According to PET-OMAD-S (machine-learned potential), MgSnO3 (space group R32) has a C44 of 78.03 GPa, a Poisson's ratio (Voigt–Reuss–Hill average) of 0.285, a polycrystalline P-wave velocity of 6.776 km/s, a polycrystalline transverse sound velocity of 3.717 km/s and a Debye temperature (elastic) of 549.6 K.